amorphous In-Ga-Zn oxide (In:Ga:Zn = 3:1:2), O atom (bonded to 2 In, 1 Ga and 1 Zn; 3.14 Å from the defect) at an O vacancy holding one H (charge +1; as H on metal; the missing O was bonded to 2 In and 1 Ga; nearest metals In at 2.0 Å, In at 2.4 Å, Ga at 2.4 Å, Ga at 3.2 Å and Zn at 3.5 Å)
functional: LAK on r2SCAN geometries
remark: such values missed their lab check; a learned potential made the glass; the sign means little, as η is near 1
¹⁷O NMR quadrupolar coupling parameter C_Q: -1.79 MHz

an adlayer of CH on Pt(111), 1.29 nm² cell
functional: optB88-vdW//rev-vdW-DF2
remark: the surface itself rearranges
average formation energy per adsorbate at a coverage of 9.3 nm⁻², relative to gas-phase CH4 and H2: 1.28 eV
average formation energy per adsorbate at a coverage of 11.7 nm⁻², relative to gas-phase CH4 and H2: 1.44 eV
average formation energy per adsorbate at a coverage of 12.4 nm⁻², relative to gas-phase CH4 and H2: 1.51 eV

gas-phase dissociation HfF4(NHMe2)⁻ → HfF3(NHMe2)⁻ + F
functional: ωB97M-V//ωB97X-D3(BJ)
remark: not checked against measurements; the ion is at best metastable; a dipole-bound anion wouldn't show in this basis
dissociation energy (T = 0 K): 6.18 eV

SiC in P63mc, interstitial Li at the stacking fault (4,1) on (0001), 4H polytype, Zhdanov numbers counted towards the Si face, charge +1, relative to its lowest site in the bulk on the polar fault's lower-energy side
functional: r2SCAN (VASP)
remark: not checked against measurements; uncertain by about 0.005 eV from the potential step across the fault
site energy E_site for a position adjacent to 4 Si and 6 C, offset 4.1 Å from the middle of the fault toward the anion-polar face: 1.402 eV
E_site (8.5 Å from the fault midplane toward the cation face, neighbors: 4 Si + 6 C): 1.454 eV
site energy E_site for a position adjacent to 4 Si and 6 C, offset 9.1 Å from the middle of the fault toward the anion-polar face: 1.388 eV
relative energy of the site coordinated by 4 C, 9.1 Å from the fault centre towards the cation-terminated face: 0.068 eV
defect site energy at a distance of 11.2 Å from the central plane of the fault in the anion-face direction (coordination: 3 C): 0.185 eV

planar-constrained hexagonal h-AlN with 20.8% of the cations replaced by B, stress-free, one quasi-random Al38B10N48 cell
functional: LDA
remark: not checked against measurements
total energy difference with respect to the wurtzite phase: 310.8 meV per formula unit

diamond cubic Si in Fd-3m, vacancy of Si next to a vacancy of Si, net spin 1 μB at charge +1 and 0 μB at charge 0
functional: HSE06
remark: may be a broken-symmetry spin state; such values missed their lab check
energy released on relaxing charge state +1 from the equilibrium geometry of charge state 0 to its own: 0.08 eV
SHR in charge state +1, from the geometry of charge state 0: 4.6
1D effective phonon energy ħΩ, charge +1, +1/0 CCD: 18 meV
energy released on relaxing charge state 0 from the equilibrium geometry of charge state +1 to its own: 0.14 eV
SHR in charge state 0, from the geometry of charge state +1: 6.5
1D effective phonon energy ħΩ, charge 0, +1/0 CCD: 21 meV

amorphous SiO2 bearing 4.1 OH groups per square nanometer, S atom (bonded to O and Si of the surface) of adsorbed atomic S, coverage 0.69 per nm²
functional: HSE06 ΔSCF on r2SCAN+rVV10 geometries
remark: its lab check passed, but had no case like this; one small patch, and a learned potential made the glass; the surface is metastable, as it has a lower form; a bond of the surface opens
EB(S 2p3/2) (adsorbate-free surface E_vac = 0, calibrated to one experimental line): 169.97 eV

the aqueous cleavage of the Ga-O bond of Ga(OH)2(H2O)-OGa(OH)2(H2O) (a cluster model of Ga2O3) by HO2⁻ (keeping its O-O bond), 3 further explicit waters, etchant at 1 mol/L, a path on which the metal first binds the new group
functional: ωB97M-V/C-PCM//B3LYP-D4
remark: this method missed its lab check; the change with temperature is unreliable; the metal has fewer neighbors than in many solids, so may react far more easily than its film; the metal may hold too few waters; ωB97M-V's barriers on metals are below measured ones; forms with a further bridge, which can be much lower, were left out
log10 of the per-bond transition state theory rate in s⁻¹ at 80 °C in 1 M etchant: 6.7